Calculated properties

AuCu3Ni2Pt6Co4 in P1 was studied in EAM (force field), where its Hill-averaged shear modulus G_H equals 53.49 GPa, its Hill-averaged Young's modulus equals 147.2 GPa, its highest Γ-point phonon frequency of the simulation cell equals 273.3 1/cm, its mixing enthalpy with respect to C2/m Co2Pt3NiCu2 and C2/m Co2Pt3NiAu2 equals -3.096 meV atom⁻¹, its Poisson's ratio ν_H in the Hill approximation equals 0.376 and its speed of sound (longitudinal, polycrystalline) equals 4.154 km/s.
ZnMn2O6 in P-31m was studied in GGA-PBEsol, where its lowest ω_opt(Γ) (< 0 if imaginary) equals 150.0 1/cm.
Within HISS, the (110) facet of SnCuSbSe3 in P21/m (film 10.7 angstroms in thickness) is found to have a VBM depth below vacuum of 5.4 eV.
Within r2SCAN+rVV10, the (100) facet of CrCuSrAs2 in I-4m2 (film 4.0 angstroms in thickness) is found to have a work function φ of 4.3 eV.
The (0001) facet of hafnium disilicide in P6222 (film 11.3 angstroms in thickness) was studied in MS-B86bl (remark: doubtful), where its density of electronic states g(E) within roughly 0.2 eV on either side of the Fermi level equals 0.387 states/eV per atom.
The (11-20) facet of CuNi2Ru in P-6m2 (film 5.1 angstroms in thickness) was studied in r²SCAN, where its magnetization M equals 0.7 μB per atom.
Within MACE-MPA-0 (machine-learned potential), the (11-20) facet of Cd2NaCsSb2 in P-3m1 (film 12.1 angstroms in thickness) is found to have a specific surface energy of 0.4 J m-2.
A neutral palladium vacancy defect (site 2 of 4) in In2Pd9La in P4/mmm (relative to the pure elements, supercell of 24 atoms) was studied in SG4 (remark: doubtful: it includes the strain energy of another functional's geometry), where its formation energy E_f equals 1.5 eV.
Within GFN1-xTB (tight binding), neutral platinum on the sulfur site in a sheet of platinum(IV) sulfide (36-atom host supercell) is found to have a calculated largest energy gap near the Fermi level of 1.345 eV and a calculated occupied-unoccupied gap of 1.345 eV.
Within GGA-PBEsol, a neutral yttrium vacancy defect in AlZnCuY3Mg3 in P-6 (27-atom host supercell) is found to have a density of electronic states g(E) within roughly 0.4 eV on either side of the Fermi level of 0.775 states/eV per atom.
A neutral aluminum vacancy defect (site 1 of 2) in Al3B2As5 in I-4m2 (50-atom host supercell) was studied in r²SCAN, where its M_tot per cell equals 0.949 μ_B and its maximum local spin moment equals 0.178 μ_B.
Within r2SCAN+SOC, substitutional aluminum on the magnesium site in MgBaSiS4 in P21/m (1 of 4 replaced) is found to have a M_tot per cell of 0.998 μ_B, a maximum local spin moment of 0.234 μ_B and a maximum absolute site-resolved orbital moment m_orb of 0.000 μ_B.
AlKS2 in C2/c was studied in GGA-PBEsol, where its CBM effective mass equals 0.33 m_0.
Within r²SCAN, the (100) facet of PtNb4 in Fmmm (film 5.2 angstroms in thickness) is found to have a specific surface energy of 2.5 J m-2.
Substitutional fluorine on the oxygen site (next to 3 Cr and 1 Fe) in AlCr3FeMgO8 in R3m (1 of 16 replaced) was studied in GGA-PBEsol (remark: not the ground state), where its density of electronic states g(E) within roughly 0.4 eV on either side of the Fermi level equals 0.271 states/eV per atom, its spin polarization near the Fermi level equals -78.38 %, its M_tot per cell equals 25 μ_B and its maximum local spin moment equals 3.134 μ_B.
Within BEEF-vdW, Ta8Nb2C5 in P-1 is found to have a density of electronic states g(E) within roughly 0.4 eV on either side of the Fermi level of 0.310 states/eV per atom.
Within r²SCAN, the (110) facet of Zn2OS in I-42d (film 3.5 angstroms in thickness) is found to have a specific surface energy of 0.5 J m-2.
Neutral molybdenum on the germanium site (next to 2 Ge and 8 Nb) in MoNb4Ge3 in C2/c (relative to the pure elements, supercell of 32 atoms) was studied in PET-OMat-S (machine-learned potential), where its formation energy E_f equals 1.9 eV.
Experiment gives Ti (P63/mmc) a mean surface energy of 1.7 J/m². The (10-11) facet of α-titanium (film 19.8 angstroms in thickness) was studied in MEAM (force field), where its specific surface energy equals 2.4 J m-2.
Within rev-vdW-DF2, Y2STeSe in Cm (remark: doubtful) is found to have a CBM effective mass of 0.60 m_0.
Ru substituting for Si in YSi2 in P6/mmm (1 in 16) was studied in v2-sregTM, where its density of electronic states g(E) within roughly 0.4 eV on either side of the Fermi level equals 0.418 states/eV per atom.
Within r2SCAN-L, MoVNbSi2 in Cmmm is found to have a density of electronic states g(E) within roughly 0.4 eV on either side of the Fermi level of 0.711 states/eV per atom.
SnTi2O6 in P-31m was studied in r2SCAN+D3(BJ)-ATM, where its formation energy equals -2.8 eV atom⁻¹.
Within rev-vdW-DF2, CdMn2Br6 in C2/m is found to have an atomic volume of 27 Å³/atom.